Calculated properties

Crystal  System  Method  Remark  Result
12.5 cat.% La-doped monoclinic (P21/c) ZrO2 with charge-compensating vacancies on 3.12% of the oxygen sites and the dopants filling consecutive cation planes perpendicular to the c axis of the polar phase  variable-cell relaxation to zero stress, Zr28La4O62 supercell  r²SCAN+rVV10  -  average Bader charge per La atom 2.15 e; average Bader charge per Zr atom 2.67 e; average Bader charge per O atom -1.34 e
monoclinic (P21/c) HfO2 with La on 12.5% of the cation sites and compensating vacancies on 3.12% of the O sites, with the dopants clustered on neighbouring sites  stress-free, Hf28La4O62 cell  r²SCAN+rVV10  -  average Bader charge per La atom 2.14 e; average Bader charge per Hf atom 2.71 e; average Bader charge per O atom -1.36 e
La,Al-codoped polar orthorhombic (Pca2_1) HfO2 with La on 6.25% and Al on 6.25% of the cation sites and compensating vacancies on 3.12% of the O sites  zero external stress, random alloy modelled by one Hf28La2Al2O62 SQS  r²SCAN+rVV10  the polar phase is strongly distorted  average Bader charge per La atom 2.15 e; average Bader charge per Hf atom 2.72 e; average Bader charge per Al atom 2.59 e; average Bader charge per O atom -1.38 e
polar Pca2₁ HfO2 containing La on 6.25% of cation sites together with compensating O-site vacancies on 1.56% of O sites  zero external stress, random alloy modelled by one Hf30La2O63 SQS  r²SCAN+rVV10  -  average Bader charge per La atom 2.14 e; average Bader charge per Hf atom 2.72 e; average Bader charge per O atom -1.37 e
polar Pca2₁ ZrO2 containing La on 6.25% of cation sites together with compensating O-site vacancies on 1.56% of O sites  (001) film, εxx = εyy = -3%, single SQS cell (Zr30La2O63)  r²SCAN+rVV10  -  average Bader charge per La atom 2.13 e; average Bader charge per Zr atom 2.68 e; average Bader charge per O atom -1.34 e
La-substituted m-phase Hf0.5Zr0.5O2 (P21/c) with a La cation fraction of 6.25% and a compensating O-vacancy fraction of 1.56%  polar-phase (001) in-plane lattice, ε∥ = -3%, this phase in its lowest-energy epitaxial orientation, single quasirandom Hf15Zr15La2O63 supercell  r²SCAN+rVV10  -  average Bader charge per La atom 2.12 e; average Bader charge per Hf atom 2.71 e; average Bader charge per Zr atom 2.67 e; average Bader charge per O atom -1.35 e
polar orthorhombic (Pca21) Hf0.5Zr0.5O2 with La on 6.25% of the cation sites and P on 6.25% of the cation sites  stress-free, one quasi-random Hf14Zr14La2P2O64 cell  r²SCAN+rVV10  the polar phase is strongly distorted; a more distorted form of the stress-free polar phase is lower  average Bader charge per La atom 2.16 e; average Bader charge per Hf atom 2.72 e; average Bader charge per Zr atom 2.69 e; average Bader charge per P atom 3.81 e; average Bader charge per O atom -1.37 e
monoclinic (P21/c) HfO2 with La on 6.25% of the cation sites, Ce on 3.12% of the cation sites and compensating vacancies on 1.56% of the O sites  stress-free, one quasi-random Hf29La2CeO63 cell  r²SCAN+rVV10  -  average Bader charge per La atom 2.14 e; average Bader charge per Hf atom 2.72 e; average Bader charge per Ce atom 2.39 e; average Bader charge per O atom -1.36 e
monoclinic (P21/c) HfO2 with La on 6.25% of the cation sites and Nb on 6.25% of the cation sites  clamped to the polar phase's (001) plane at -2% biaxial strain, in its own lowest orientation, one quasi-random Hf28La2Nb2O64 cell  r²SCAN+rVV10  -  average Bader charge per La atom 2.13 e; average Bader charge per Hf atom 2.71 e; average Bader charge per Nb atom 2.88 e; average Bader charge per O atom -1.34 e
La,Ti-codoped t-HfO2 (P42/nmc) with 12.5% La and 6.25% Ti on the cation sublattice and 3.12% of O sites vacant for charge compensation  zero external stress, random alloy modelled by one Hf26La4Ti2O62 SQS  r²SCAN+rVV10  the tetragonal cell is distorted, and is tetragonal only on average  average Bader charge per La atom 2.15 e; average Bader charge per Hf atom 2.72 e; average Bader charge per Ti atom 2.32 e; average Bader charge per O atom -1.36 e
La,Ce-codoped polar orthorhombic (Pca2_1) ZrO2 with La on 6.25% and Ce on 3.12% of the cation sites and compensating vacancies on 1.56% of the O sites  zero external stress, random alloy modelled by one Zr29La2CeO63 SQS  r²SCAN+rVV10  -  average Bader charge per La atom 2.14 e; average Bader charge per Zr atom 2.68 e; average Bader charge per Ce atom 2.42 e; average Bader charge per O atom -1.34 e
P21/c Hf0.5Zr0.5O2 co-doped with 3.12% La and 3.12% Y on the cation sublattice, charge-compensated by vacancies on 1.56% of O sites  zero external stress, random alloy modelled by one Hf15Zr15LaYO63 SQS  r²SCAN+rVV10  -  average Bader charge per La atom 2.13 e; average Bader charge per Hf atom 2.72 e; average Bader charge per Zr atom 2.68 e; average Bader charge per Y atom 2.24 e; average Bader charge per O atom -1.35 e
La,Ta-codoped polar orthorhombic ZrO2 (Pca2₁) with 6.25% La and 6.25% Ta on the cation sites  zero external stress, random alloy modelled by one Zr28La2Ta2O64 SQS  r²SCAN+rVV10  -  average Bader charge per La atom 2.15 e; average Bader charge per Zr atom 2.69 e; average Bader charge per Ta atom 3.03 e; average Bader charge per O atom -1.34 e
P21/c Hf0.5Zr0.5O2 co-doped with 3.12% La and 3.12% Ga on the cation sublattice, charge-compensated by vacancies on 1.56% of O sites  zero external stress, random alloy modelled by one Hf15Zr15LaGaO63 SQS  r²SCAN+rVV10  -  average Bader charge per La atom 2.13 e; average Bader charge per Hf atom 2.72 e; average Bader charge per Zr atom 2.68 e; average Bader charge per Ga atom 2.03 e; average Bader charge per O atom -1.35 e
monoclinic ZrO2, space group P21/c, with La on 6.25% and Nb on 6.25% of cation sites  polar-phase (001) in-plane lattice, ε∥ = +2%, this phase in its lowest-energy epitaxial orientation, single quasirandom Zr28La2Nb2O64 supercell  r²SCAN+rVV10  -  average Bader charge per La atom 2.15 e; average Bader charge per Zr atom 2.68 e; average Bader charge per Nb atom 2.87 e; average Bader charge per O atom -1.33 e
monoclinic (P21/c) Hf0.5Zr0.5O2 with La on 6.25% of the cation sites, Ge on 3.12% of the cation sites and compensating vacancies on 1.56% of the O sites  stress-free, one quasi-random Zr15Hf14La2GeO63 cell  r²SCAN+rVV10  -  average Bader charge per La atom 2.14 e; average Bader charge per Hf atom 2.71 e; average Bader charge per Zr atom 2.68 e; average Bader charge per Ge atom 2.52 e; average Bader charge per O atom -1.35 e